Task: estimate the HSE06 hybrid DFT result for Ca4 H12 Rh3 [Im-3m, No. 229] (after r2SCAN structural relaxation).
Answer: Sharvin conductance per unit area through the (001) plane 0.290 ×10¹⁵ S/m², Sharvin conductance per unit area through the (110) plane 0.356 ×10¹⁵ S/m² and Sharvin conductance per unit area through the (111) plane 0.394 ×10¹⁵ S/m²

Task: estimate the r2SCAN meta-GGA result for Ca1 In4 Ni1 [Cmcm, No. 63] (r2SCAN-relaxed structure, a < c < b).
Answer: Sharvin conductance per unit area through the (111) plane 0.520 ×10¹⁵ S/m²